First-principles data

Task: estimate the DFT (PBEsol) result for ZrNbN in P3m1 (fixed ZrWN cell).
Answer: electronic DOS in a window of about ±0.2 eV centered on the Fermi energy 0.405 states/eV per atom, mean Fermi velocity ⟨vF⟩ 3.467 10⁵ m/s, direction-averaged Drude plasma frequency 3.089 eV, unscreened plasma energy in the basal plane 2.930 eV, Drude plasma frequency for light polarized along c 3.384 eV and directionally averaged resistivity–mean free path product 22.27 10⁻¹⁶ Ω m²

When unstrained CaSe (NaCl type, Fm-3m) is measured, the band gap is 3.85 eV (single crystal, 2 K, indirect, X conduction band to Γ valence band).
Task: estimate the DFT (PBEsol) result for rock-salt calcium selenide (under uniaxial strain of +0.75% in the [001] direction).
Answer: calculated band gap 1.9 eV